First-principles data

## Cu₂TlAlOSe₃ (P1)
DFT (r2SCAN) results
formation energy: -0.66 eV per atom

## Ca₂HgNP (P4/mmm)
PET-OMAD-S (machine-learned potential) results
formation energy: -0.63 eV per atom

## Ta₂Mn₃Be (R3̄m)
DFT-PBEsol results
formation energy: -0.28 eV per atom

## MnFe3 (Pm-3m)
PET-OMat-S (machine-learned potential) results
formation energy: 0.06 eV per atom

## MoPd₂ (I4/mmm)
optB88-vdW results
remark: doubtful: it includes the strain energy of another functional's geometry
formation energy: 0.07 eV per atom

## Sr₄HfPbO₈ (P2/m)
DFT-PBEsol results
formation energy: -2.67 eV per atom

## BaCu3Si (R3m)
PBEsol+SOC results
remark: doubtful: it includes the strain energy of another functional's geometry
formation energy: -0.10 eV per atom

## Cs2NaAsBrCl5 (I4mm)
hybrid DFT (HSE06) results
formation energy: -1.52 eV per atom